Simulation summary

* InGaZnO₄ in the amorphous state, Ga atom (bonded to 4 O; 3.63 Å from the defect) at interstitial H (charge +1; as a hydroxyl; nearest metals Ga at 2.6 Å, In at 2.6 Å, Zn at 2.6 Å, Zn at 2.9 Å and Ga at 3.2 Å): LAK on r²SCAN geometries (remark: such values missed their lab check; a learned potential made the glass; includes a lasting rearrangement of the glass) quadrupole coupling C_Q of ⁷¹Ga -11.7 MHz